{"formula": "α-cristobalite SiO2(101) slab with single (Q3) silanols at a coverage of 4.9 nm⁻²", "case": "C atom (in C7H15N2, which has no bond to the surface; bonded to 3 H and N; one of 2 alike) of reacted N,N'-dimethyl-2,4-pentanediimine (enamine) (turned into C7H15N2 (with H from the slab, with no bond to the surface)), adsorbate coverage of 0.61 per nm²", "xc": "PBEsol ΔSCF on r²SCAN+rVV10 geometries", "remark": "not checked against measurements; other products may be lower", "core-level C 1s binding-energy shift (relative to C bonded to 3 H and N in gaseous Hnacnac, a mean over 2 such atoms) [eV]": 0.55}